reaction TiBr4(g) + 5/2 [AlCl3]2(g) + 7/2 H2(g) → TiAl(s) + 4 AlBrCl2(g) + 7 HCl(g) | rev-vdW-DF2 (remark: this method missed its lab check, putting depositions too far uphill) | electronic reaction energy 10.24 eV | reaction free energy with each gas at 1 bar (200 °C) 6.98 eV | reaction free energy with each gas at 1 bar (300 °C) 6.33 eV | reaction free energy with each gas at 1 bar (400 °C) 5.70 eV
iridium [Fm3̄m, #225], substitutional Sb solute on the Ir site at a coherent (111) twin boundary | r2SCAN | Bader charge of Sb (on the site nearest the fault plane) 1.02 e | distance from Sb to its nearest atom (on the site nearest the fault plane) 2.76 Å | Bader charge of Sb (far from the fault) 1.03 e | distance from Sb to its nearest atom (far from the fault) 2.75 Å | relaxation volume (far from the fault) 5.0 Å³
amorphous ternary oxide containing indium and gallium in a mole ratio of 1 to 1, O atom (bonded to 1 In and 2 Ga; 3.03 Å from the defect) at interstitial H (charge -1; as H on metal; nearest metals Ga at 1.7 Å, In at 2.0 Å, Ga at 2.7 Å, In at 3.3 Å and In at 3.3 Å) | r2SCAN (remark: such values missed their lab check; a learned potential made the glass; usually not the lowest form at this charge) | quadrupole coupling C_Q of ¹⁷O 5.60 MHz | field-gradient asymmetry η 0.31
clean TiN(100) surface, reaction SiMe(NMe2)3 → C7H20N3Si* + H* (by C-H scission, with the H going to the surface's N; SiMe(NMe2)3 = tris(dimethylamino)(methyl)silane), surface cell area 1.16 nm² | rev-vdW-DF2//r2SCAN+rVV10 (remark: r2SCAN+rVV10 missed its lab check on barriers) | activation barrier (from the adsorbed state) 1.07 eV | transition-state energy (relative to the separated reactants) 0.07 eV
surface-bound Ta(CH₃)₂ on aluminum-terminated Al₃Ta(110) | rev-vdW-DF2 | net Bader charge on the adsorbate -0.11 e | work function change on adsorption (one adsorbate per 1.4 nm²) 0.17 eV | highest harmonic wavenumber of the adsorbate 2984 cm-1
Si-rich antiphase boundary on (0 0 1) with displacement vector 1/3[0 0 -1] in C11b MoSi2 | r2SCAN | radius of the largest interstitial hole, to the nearest nucleus 1.73 Å
amorphous InGaZnO_x (In/Ga/Zn molar ratio 2/1/1), O atom (bonded to 2 In and 1 Ga; 3.42 Å from the defect) at interstitial H (charge -1; as H on metal; nearest metals Zn at 1.5 Å, Ga at 2.1 Å, In at 2.6 Å, In at 3.2 Å and Ga at 3.5 Å) | r2SCAN (remark: not checked against measurements; a learned potential made the glass; usually not the lowest form at this charge; without the cell's charged background, about 0.2 eV higher per unit of positive charge; with the core hole its sign may differ) | initial-state O 1s binding-energy shift (relative to its element's mean in the defect-free film) 0.10 eV | initial-state O 1s binding-energy shift (relative to the same atom without the defect) 0.00 eV
amorphous In-Zn oxide (In:Zn = 1:1), O atom (bonded to 3 In and 1 Zn; 3.77 Å from the defect) at interstitial H (charge -1; as a hydroxyl; nearest metals Zn at 2.3 Å, In at 2.5 Å, In at 2.6 Å, In at 2.8 Å and In at 2.8 Å) | r2SCAN (remark: such values missed their lab check; a learned potential made the glass; metals trap two of the electrons, and in HSE06 such forms are almost never as stable as charge +1; includes a lasting rearrangement of the glass; the sign means little, as η is near 1) | quadrupole coupling C_Q of ¹⁷O 1.36 MHz | field-gradient asymmetry η 0.91